Simulation summary

* AuNi3Sb8 (No. 148), (0001) surface plane, 7.3 Å film: BEEF-vdW (remark: doubtful: it includes the strain energy of another functional's geometry) surface energy σ 0.95 J/m²
* Ir4Ru5 (No. 139), (100) surface plane, 4.0 Å film: PET-MAD-S 1.6 (machine-learned potential) surface energy σ 3.05 J/m²
* Ba2SH2 (P-3m1), (10-11) surface, 10.2 Å film: WC (remark: doubtful: it includes the strain energy of another functional's geometry) surface energy σ 0.69 J/m²
* CsMgTlCl6 (P312), (11-20) surface, 13.3 Å film: r2SCAN+SOC (remark: doubtful: it includes the strain energy of another functional's geometry) surface energy σ 0.17 J/m²
* Ge3Ta4V (No. 140), (100) surface plane, 10.0 Å film: r2SCAN surface energy σ 2.61 J/m²
* BiHfZr (No. 107), (110) surface plane, 13.2 Å film: TM (remark: doubtful: it includes the strain energy of another functional's geometry) surface energy σ 1.50 J/m²
* N2TiV2W (No. 44), (010) surface plane, 6.3 Å film: PBEsol surface energy σ 2.28 J/m²
* Sc2Zn (No. 139), (100) surface plane, 4.9 Å film: HSE06 (remark: doubtful: it includes the strain energy of another functional's geometry) surface energy σ 1.38 J/m²
* BaCuGa2Pd (No. 129), (110) surface plane, 10.9 Å film: r2SCAN surface energy σ 0.85 J/m²
* CuSeY2 (No. 63), (100) surface plane, 15.4 Å film: vdW-DF3-opt1 (remark: doubtful: it includes the strain energy of another functional's geometry) surface energy σ 1.37 J/m²
* FeNi6Pt2 (No. 12), (001) surface plane, 7.2 Å film: PBEsol surface energy σ 2.59 J/m²
* CaNi4Sb2 (P42/mnm), (100) surface, 11.3 Å film: HSE06 (remark: doubtful: it includes the strain energy of another functional's geometry) surface energy σ 0.83 J/m²
* AlRu4Ti3 (No. 139), (100) surface plane, 10.7 Å film: SOGGA (remark: doubtful: it includes the strain energy of another functional's geometry) surface energy σ 2.95 J/m²
* F6IrLi (No. 148), (10-10) surface plane, 4.5 Å film: r2SCAN surface energy σ 0.17 J/m²
* K2AuAgO4 (Amm2), (010) surface, 8.6 Å film: HSE06 surface energy σ 0.19 J/m²
* Al8Ir2V (No. 71), (001) surface plane, 5.5 Å film: MACE-MPA-0 (machine-learned potential) surface energy σ 1.77 J/m²
* Cu2NiPd (No. 166), (10-10) surface plane, 6.7 Å film: HSE06 (remark: doubtful: it includes the strain energy of another functional's geometry) surface energy σ 1.47 J/m²
* BaO5RhSr2 (No. 71), (100) surface plane, 7.6 Å film: optPBE-vdW (remark: doubtful: it includes the strain energy of another functional's geometry) surface energy σ 1.07 J/m²
* V7Fe6 (R-3m), (10-11) surface, 8.0 Å film: PET-OMat-S (machine-learned potential) surface energy σ 2.71 J/m²
* ordered Zr0.75Ti0.25N (No. 139), (100) surface plane, 6.7 Å film: MACE-MPA-0 (machine-learned potential) surface energy σ 1.40 J/m²
* AlBNP (No. 156), (11-20) surface plane, 9.5 Å film: PBEsol surface energy σ 1.42 J/m²
* Al3CoNi3 (No. 44), (100) surface plane, 6.6 Å film: r2SCAN surface energy σ 2.04 J/m²
* Al5Ni2TaTi2 (No. 127), (101) surface plane, 7.1 Å film: PBEsol surface energy σ 2.34 J/m²
* HfP2Sc (No. 166), (11-20) surface plane, 12.9 Å film: PBEsol surface energy σ 1.79 J/m²